Computed values

NaLiAg8Cl10 (space group P-1) was studied in RPBE, where its calculated band gap equals 1.55 eV.

Hg (space group Im-3m) was studied in DFT-PBE, where its calculated band gap equals 0.00 eV. When Hg (solid, R-3m) is measured, the band gap is 0 eV (a metal, no gap).

chalcopyrite AgGaS2 (space group I-42d, no. 122) was studied in PBE0@PBE, where its calculated band gap equals 2.75 eV. As measured, it has a band gap of 2.73 eV (direct).

A sheet of ZrMo2S6 (space group Cm) (1 layer) was studied in DFT (LDA), where its calculated band gap equals 0.00 eV.